formula	symmetry	system	method	remark	result
Ti6HfNb2In3	Cmmm	+2.4% biaxial strain in the (001) plane, other dimensions held	PET-OMat-S (machine-learned potential)	-	energy difference ΔE with respect to the unstrained lattice 14.18 meV/atom; direction-averaged in-plane stress σ<sub>ip</sub> (positive for tension) 4.765 GPa
SiO2	C2	-1.6% biaxial strain in the (010) plane	SevenNet-0+D3(BJ) (machine-learned potential)	-	energy difference ΔE with respect to the unstrained lattice 1.763 meV/atom; direction-averaged in-plane stress σ<sub>ip</sub> (positive for tension) -1.198 GPa
TaRh<sub>2</sub>B<sub>4</sub>	Immm	ε_[001] = +0.75%, uniaxial	SevenNet-0 (machine-learned potential)	doubtful: it relaxed to a cell whose proportions differ from the given one's by over 8%	energy difference ΔE with respect to the unstrained lattice 0.280 meV/atom; uniaxial stress (+ tensile, − compressive) 1.220 GPa
Cu2ZnSiS2Te2	C2	-0.75% biaxial strain in the (001) plane	PBEsol	-	energy difference ΔE with respect to the unstrained lattice 0.828 meV/atom; direction-averaged in-plane stress σ<sub>ip</sub> (positive for tension) -0.832 GPa
In<sub>2</sub>Ga<sub>2</sub>PAs<sub>3</sub>	R3m	(10-10) biaxial strain, ε<sub>∥</sub> = +3%, ε<sub>⊥</sub> = 0	r²SCAN	-	energy difference ΔE with respect to the unstrained lattice 20.85 meV/atom; direction-averaged in-plane stress σ<sub>ip</sub> (positive for tension) 4.156 GPa
SrAlGaB2O7	R3	+1.5% biaxial strain in the (0001) plane	PBEsol	-	energy difference ΔE with respect to the unstrained lattice 3.497 meV/atom; direction-averaged in-plane stress σ<sub>ip</sub> (positive for tension) 2.621 GPa
BaMgAsBr	P4/nmm	(110) biaxial strain, ε<sub>∥</sub> = +2%, ε<sub>⊥</sub> = 0	PBEsol	-	energy difference ΔE with respect to the unstrained lattice 5.495 meV/atom; direction-averaged in-plane stress σ<sub>ip</sub> (positive for tension) 1.481 GPa
Y<sub>2</sub>CN<sub>2</sub>O<sub>2</sub>	P-3m1	under +4.5% shear between [11-20] and [1-100]	optB88-vdW	-	energy difference ΔE with respect to the unstrained lattice 4.227 meV/atom; σ<sub>shear</sub> 2.166 GPa
Nb	Fddd	-0.75% biaxial strain in the (010) plane	PET-OMAD-S (machine-learned potential)	-	energy difference ΔE with respect to the unstrained lattice 1.057 meV/atom; direction-averaged in-plane stress σ<sub>ip</sub> (positive for tension) -1.303 GPa
SrAl<sub>4</sub>S<sub>7</sub>	C2/c	ε_[010] = -2%, uniaxial	PET-MAD-S 1.6 (machine-learned potential)	-	energy difference ΔE with respect to the unstrained lattice 1.839 meV/atom; uniaxial stress (+ tensile, − compressive) -1.226 GPa
MgZnO<sub>2</sub>	R-3m	under +1.8% shear between [0001] and [11-20]	PET-MAD-S 1.6 (machine-learned potential)	-	energy difference ΔE with respect to the unstrained lattice 0.737 meV/atom; σ<sub>shear</sub> 1.364 GPa
KCuO	I4/mmm	biaxial ε<sub>∥</sub> = -1.5%, (001) plane	r²SCAN	-	energy difference ΔE with respect to the unstrained lattice 2.415 meV/atom; direction-averaged in-plane stress σ<sub>ip</sub> (positive for tension) -1.357 GPa
wurtzite ZnO	-	biaxial ε<sub>∥</sub> = +1.6%, (10-10) plane	AM05	-	energy difference ΔE with respect to the unstrained lattice 3.041 meV/atom; direction-averaged in-plane stress σ<sub>ip</sub> (positive for tension) 2.643 GPa
Al2ZrO5	Cmcm	+0.5% biaxial strain in the (001) plane	PBEsol	-	energy difference ΔE with respect to the unstrained lattice 0.527 meV/atom; direction-averaged in-plane stress σ<sub>ip</sub> (positive for tension) 1.514 GPa
HgZn<sub>3</sub>S<sub>3</sub>Te	R3m	ε_[1-100] = -1.6%, uniaxial	r²SCAN	doubtful: the cells may differ in a second way, such as a distortion that only some of them made, so their differences needn't come from the stated change	energy difference ΔE with respect to the unstrained lattice 0.141 meV/atom; uniaxial stress (+ tensile, − compressive) -0.540 GPa
In<sub>2</sub>S<sub>3</sub>	Imm2	+2% strain along [100], no Poisson relaxation	PBEsol+D3(BJ)	-	energy difference ΔE with respect to the unstrained lattice 1.825 meV/atom; uniaxial stress (+ tensile, − compressive) 1.534 GPa
LiLuC<sub>2</sub>O<sub>6</sub>	R-3	+2.4% strain along [0001], no Poisson relaxation	MACE-MPA-0 (machine-learned potential)	-	energy difference ΔE with respect to the unstrained lattice 1.738 meV/atom; uniaxial stress (+ tensile, − compressive) 2.128 GPa
Rb<sub>2</sub>CaThO<sub>4</sub>	P2/m	biaxial ε<sub>∥</sub> = +2.4%, (010) plane	PET-OMat-S (machine-learned potential)	-	energy difference ΔE with respect to the unstrained lattice 8.241 meV/atom; direction-averaged in-plane stress σ<sub>ip</sub> (positive for tension) 2.803 GPa
Mg<sub>3</sub>SSe<sub>2</sub>	Immm	(001) biaxial strain, ε<sub>∥</sub> = +2%, ε<sub>⊥</sub> = 0	r²SCAN	-	energy difference ΔE with respect to the unstrained lattice 7.992 meV/atom; direction-averaged in-plane stress σ<sub>ip</sub> (positive for tension) 3.217 GPa
YSc<sub>2</sub>AlN<sub>4</sub>	Cmmm	biaxial ε<sub>∥</sub> = +3.6%, (010) plane	PBEsol	-	energy difference ΔE with respect to the unstrained lattice 28.07 meV/atom; direction-averaged in-plane stress σ<sub>ip</sub> (positive for tension) 10.12 GPa
ZnCdSSe	Cm	biaxial ε<sub>∥</sub> = -1%, (001) plane	BLYP+D3(BJ)	-	energy difference ΔE with respect to the unstrained lattice 1.154 meV/atom; direction-averaged in-plane stress σ<sub>ip</sub> (positive for tension) -0.755 GPa
YScIn<sub>2</sub>N<sub>4</sub>	C2/m	biaxial ε<sub>∥</sub> = +2.4%, (001) plane	r²SCAN	-	energy difference ΔE with respect to the unstrained lattice 13.33 meV/atom; direction-averaged in-plane stress σ<sub>ip</sub> (positive for tension) 6.438 GPa
Rb<sub>2</sub>HfIBr<sub>5</sub>	I4mm	under +0.75% shear between [110] and [001]	r²SCAN	-	energy difference ΔE with respect to the unstrained lattice 0.052 meV/atom; σ<sub>shear</sub> 0.062 GPa
antifluorite Li<sub>2</sub>Te	-	biaxial ε<sub>∥</sub> = -1.5%, (001) plane	SevenNet-0 (machine-learned potential)	-	energy difference ΔE with respect to the unstrained lattice 1.280 meV/atom; direction-averaged in-plane stress σ<sub>ip</sub> (positive for tension) -0.585 GPa